Simulation summary

Q: What does r2SCAN give for Cs4PtAu2 (Pnma)?
A: The volume is 42 Å³ per atom.

Q: What does r2SCAN give for AgNbO4 (P2/c)?
A: The volume is 12 Å³ per atom.

Q: What does r2SCAN+U give for Fe₂Ni₃Mg₆O₁₂ (C2/m, monoclinic)?
A: The formation energy is -2.3 eV per atom.

Q: What does PET-OMat, harmonic, on a structure that the potential relaxed and DFT didn't give for Mg₂Gd₂O₅ (P3̄m1, trigonal)?
A: The lowest optical phonon at Γ (negative if imaginary) by a learned potential is 14 cm⁻¹, the highest phonon at Γ without the LO shift by a learned potential is 667 cm⁻¹, the lowest phonon among the waves that double the cell (negative if imaginary) by a learned potential is 7 cm⁻¹, the most imaginary phonon (negative, or 0 if there is none) by a learned potential is 0 cm⁻¹, the top of the phonon spectrum by a learned potential is 667 cm⁻¹ and the mean phonon frequency by a learned potential is 315 cm⁻¹.

Task: estimate the PBEsol result for the (100) surface of KSr2RuNb2O9 (P2/m).
Answer: surface energy 1.0 J/m²

Task: estimate the r2SCAN+U result for AlCu₃O₆ (C2/m, monoclinic).
Answer: formation energy -1.2 eV per atom

Task: estimate the r2SCAN+rVV10 result for SnAlAsO₄ (P2₁, monoclinic).
Answer: net magnetic moment 0.0 μB per atom

Q: What does the RPA on formation and cohesion (on r2SCAN's orbitals) give for LiBeSbO4 (Pnma)?
A: The formation energy by the RPA is -2.19 eV per atom and the cohesive energy by the RPA is 4.65 eV per atom.